DFT results

| compound | space group | case | functional | average outward relaxation of the first-neighbor shell around the defect [Å] | maximum atomic displacement in the host lattice [Å] |
|---|---|---|---|---|---|
| Al$_{7}$PSb$_{6}$ | I$\bar{4}$m2, #119 | neutral Al vacancy (site 1 of 4), 28-atom cell | PBEsol | -0.361 | 0.410 |
| Sn$_{2}$Hf$_{3}$S$_{2}$Se$_{8}$ | P$\bar{3}$m1, #164 | neutral S vacancy, 45-atom cell | r2SCAN+D3(BJ) | 0.089 | 0.594 |
| Ge$_{7}$Si | Pm, #6 | neutral Si vacancy, 32-atom cell | r2SCAN | -0.261 | 0.346 |
| Zn$_{3}$Mg$_{3}$S$_{2}$Te$_{4}$ | Cm, #8 | neutral S vacancy (next to 1 Mg and 3 Zn), 36-atom cell | HSE06 | -0.104 | 0.756 |
| Zr$_{5}$BN$_{4}$ | I4/m, #87 | neutral N vacancy, 30-atom cell | r2SCAN | 0.080 | 0.101 |
| ReCa$_{2}$LiO$_{6}$ | C2/m, #12 | neutral Li vacancy, 40-atom cell | r2SCAN | 0.092 | 0.150 |
| TaMo$_{2}$TiSi$_{4}$ | Pmm2, #25 | neutral Mo-on-Ti antisite defect, 32-atom cell | r2SCAN | -0.011 | 0.053 |
| ZrNbZn6 | P4/mmm | neutral Zr vacancy, 32-atom cell | r2SCAN | -0.103 | 0.132 |